Calculated properties

1. V5Si3N in P63/mcm: r2SCAN net spin moment 0.00 μ_B/atom
2. ordered Mg0.75Zn0.25S in P-43m: r²SCAN+rVV10 elongation of the Wulff shape 1, flatness of the equilibrium crystal habit 1, Wulff area fraction of the main facet family 100 %, weighted surface energy of the Wulff shape 0.75 J/m², formation energy of a 5-nanometer particle -1.334 eV/atom, sphericity Ψ of the equilibrium particle shape 0.90
3. La2Sn2O7 in P-1: r2SCAN modulus of rigidity (G) 40 GPa, Young's modulus 107 GPa
4. AgTe2 in Pa-3, neutral silver vacancy: r²SCAN+rVV10 vacancy-induced Δμ_tot 0.00 μB
5. CaVO2 in R-3m, bands: r2scan, kelvin: 600: r²SCAN+DMFT on the frontier bands at 600 K single-axis instantaneous local moment (frontier-band DMFT) 2.97 μB
6. HfNb6Mo2 in C2/m, (20-1)-oriented surface: r2SCAN γ_surf 2.42 J/m²
7. fcc Ir in Fm-3m, (211)-oriented surface: r2SCAN workfunction 5.29 eV [experiment: Ir (Fm-3m): work function = 5.67 eV (one particular crystal face)]
8. Zn2TaN3 in Immm: a learned potential, on a structure that the potential relaxed and DFT didn't equilibrium volume V0 from ML force field relaxation only (no DFT relaxation) 10.34 Å³ per atom, energy of formation ΔEf from a machine-learned interatomic potential at the geometry optimized with that potential rather than DFT -0.440 eV/atom, MLIP energy above competing phases (MLIP-relaxed structure, no DFT relaxation) 145 meV/atom
9. Ti3GeO8 in P2/m: G0W0@r²SCAN (with r²SCAN's spin-orbit coupling added) calculated spin-orbit-corrected G0W0 minimum direct gap 3.37 eV, calculated direct QP gap minus fundamental QP gap (G_0W_0, SOC included) 0.00 eV
10. Sr23MgNb4O32 in Cm: r2SCAN density 4.78 g/cc, E_hull (compound itself excluded from the hull) 95 meV/atom, cohesive energy 5.59 eV/atom
11. cubic Y2O3 in Ia-3: r²SCAN+U, at the ground state's structure Ce(III) 5d level depth below EC (est.) 0.74 eV
12. stannite CuZn2InSe4, neutral selenium vacancy: r²SCANh vacancy-induced Δμ_tot 0.00 μB
13. Ga4SnO8 in C2/m: an optimally tuned hybrid (PBE-based) short-range HFX fraction αSR (tuned) 26.4 %, quadratic spread of the Wannier function used to tune the functional 0.95 Å²
14. CuAlP2S6 in R3: r²SCAN+D4 K0 36 GPa
15. ThCo2Al5 in Immm, (121)-oriented surface, non-spin-polarized: r2SCAN workfunction 4.22 eV
16. Nb3Al2C in P4132, (110) surface: BEEF-vdW, on RPBE's structures H adsorption energy (BEEF-vdW) -0.86 eV, N adsorption energy (BEEF-vdW) -1.60 eV, hydrogen adsorption energy minus nitrogen adsorption energy with the BEEF-vdW functional 0.74 eV